Computed values

We ran optB88-vdW//rev-vdW-DF2 on SiClI₃(ads) on IrSi(011) (b < a < c setting) with outermost Si layer (remark: the same calculation in rev-vdW-DF2 missed its lab check on binding energies; some starts fell apart, so it may be short-lived) and found that its harmonic free energy of adsorption at 10 Pa (200 °C) is 0.36 eV, its harmonic free energy of adsorption at 10 Pa (300 °C) is 0.62 eV and its harmonic free energy of adsorption at 10 Pa (400 °C) is 0.88 eV.
We ran rev-vdW-DF2 on the NO adsorbate on a Ni/Si-terminated NiSi(010) slab (bulk axes b < a < c) (remark: this method missed its lab check on binding energies) and found that its harmonic free energy of adsorption at 10 Pa (200 °C) is -1.35 eV, its harmonic free energy of adsorption at 10 Pa (300 °C) is -1.09 eV and its harmonic free energy of adsorption at 10 Pa (400 °C) is -0.83 eV.
We ran r2SCAN+rVV10//rev-vdW-DF2 on CH₃CH₂I on the (110) surface of molybdenum (remark: the same calculation in rev-vdW-DF2 missed its lab check on binding energies) and found that its harmonic free energy of adsorption at 10 Pa (200 °C) is -0.35 eV, its harmonic free energy of adsorption at 10 Pa (300 °C) is -0.11 eV and its harmonic free energy of adsorption at 10 Pa (400 °C) is 0.13 eV.
We ran optB88-vdW//rev-vdW-DF2 on CH3Cl adsorbed on Rh(211) (remark: the same calculation in rev-vdW-DF2 missed its lab check on binding energies) and found that its harmonic free energy of adsorption at 10 Pa (200 °C) is 0.22 eV, its harmonic free energy of adsorption at 10 Pa (300 °C) is 0.44 eV and its harmonic free energy of adsorption at 10 Pa (400 °C) is 0.65 eV.